1. Pt3AgSn4 (space group P-3m1), (10-12) surface: r2SCAN meta-GGA work function 4.5 eV
2. hexagonal Cu1 Sb1 Y1 (space group P6_3/mmc), (10-14) surface: r2SCAN meta-GGA work function 3.7 eV
3. rhombohedral Co4 Ge1 (space group R-3m), (01-15) surface: r2SCAN meta-GGA work function 4.8 eV
4. LaPd3Si (space group P4mm), (110) surface: r2SCAN meta-GGA work function 4.0 eV
5. orthorhombic B4 Ta2 V1 (space group Immm), (1 1 4) surface: r2SCAN meta-GGA work function 3.9 eV
6. cubic Ni1 Ti2 W1 (space group Fm-3m), (1 1 0) surface, nonmagnetic calculation: r2SCAN meta-GGA work function 4.5 eV
7. D022 TiAl3 (space group I4/mmm), (101) surface: r2SCAN meta-GGA work function 4.4 eV
8. tetragonal Al1 Co2 Nb1 (space group I4/mmm), (1 0 0) surface: r2SCAN meta-GGA work function 4.5 eV